Task: estimate the optB86b-vdW result for monolayer SnS2 on a polar monolayer of α-In2Se3-type Al2Se3 (1×1 on 1×1 cells, the polar layer strained to fit, the polar layer's dipole away from SnS2, which lies on its sixfold side) (remark: not checked against measurements).
Answer: valence band offset (SnS2's edge minus the polar layer's) -0.443 eV, valence band edge of SnS2 relative to the vacuum below the polar layer -5.004 eV, conduction band offset (SnS2's edge minus the polar layer's) -0.448 eV and conduction band edge of SnS2 relative to the vacuum below the polar layer -3.481 eV

Q: What does HSE06 on r2SCAN+rVV10 geometries give for single-layer PtSe<sub>2</sub> stacked on polar single-layer Al<sub>2</sub>Se<sub>3</sub> with the α-In<sub>2</sub>Se<sub>3</sub> structure (1×1 on 1×1 unit cells, mismatch taken up by the polar layer, its dipole directed away from PtSe<sub>2</sub>, which is on the side with sixfold coordination) (remark: not checked against measurements)?
A: The valence band offset (PtSe2's edge minus the polar layer's) is 1.020 eV, the valence band edge of PtSe2 relative to the vacuum below the polar layer is -3.957 eV, the conduction band offset (PtSe2's edge minus the polar layer's) is 0.692 eV and the conduction band edge of PtSe2 relative to the vacuum below the polar layer is -2.003 eV.